Calculated properties

formula  system  theory  min. F bond length (most stable DW site) [Å]  Bader atomic charge of F in the minimum-energy configuration at the domain wall [e]  d_min(F) in the preferred domain [Å]  q_Bader(F) in the preferred domain [e]
substitutional fluorine at the O site in the 180° polarization domain wall lying on (010) in Pca2_1 HfO₂  4-coordinate O site, defect at (0.25, 0.25, 0.25) of the nonpolar prototype cell, charge state +1, one per 53 Å² of a wall that preserves the tetragonal pattern and polar-layer registry  r2SCAN+rVV10  2.15  -0.82  2.17  -0.82
F dopant on the O sublattice at the (100)-plane 180° domain wall in tetragonal PbTiO₃  biaxially clamped to SrTiO₃ along a and b, defect charge state +1, located at (0.5, 0.5, 0) of the paraelectric parent cell, periodic wall area 65 Å² per defect  r2SCAN+rVV10  2.20  -0.83  2.00  -0.81